{"compound": "Al4PAs2Sb", "space_group": "Pmm2", "method": "PBE", "m_e* [mₑ]": 0.25}
{"compound": "ordered CaMg₀.₅Cd₀.₅Si₂O₆", "space_group": "C2", "method": "mBJ", "m_e* [mₑ]": 0.50}
{"compound": "1T-HfS2", "space_group": "P-3m1", "system": "sheet, 2 layers", "method": "optB86b-vdW", "m_e* [mₑ]": 0.43}
{"compound": "K₂B₂ZrO₆", "space_group": "R3̄m", "method": "PBE", "m_e* [mₑ]": 1.08}
{"compound": "SnGe₂O₆", "space_group": "C2", "method": "LDA", "m_e* [mₑ]": 0.38}
{"compound": "VNbTa₂O₁₀", "space_group": "Pm", "method": "PBEsol", "m_e* [mₑ]": 0.79}
{"compound": "Sn2SSe3", "space_group": "C2/m", "method": "PBE+D3(BJ)", "remark": "doubtful", "m_e* [mₑ]": 0.29}
{"compound": "HgCd₂STe₂", "space_group": "Imm2", "method": "SCAN", "remark": "doubtful: the gap is so narrow that the bands may be inverted", "m_e* [mₑ]": 0.03}
{"compound": "Al2SeS", "space_group": "P63mc", "system": "sheet, 2 layers", "method": "PBE+D3", "m_e* [mₑ]": 0.51}
{"compound": "GaAuS3", "space_group": "Cc", "method": "PBE", "m_e* [mₑ]": 0.82}
{"compound": "GeSb₂Se₂Te₂", "space_group": "R3m", "method": "PBE+D2", "remark": "doubtful: the gap is so narrow that the bands may be inverted", "m_e* [mₑ]": 0.13}
{"compound": "ordered LaBr₂.₅Cl₀.₅", "space_group": "Pm", "method": "PBEsol", "remark": "doubtful", "m_e* [mₑ]": 4.94}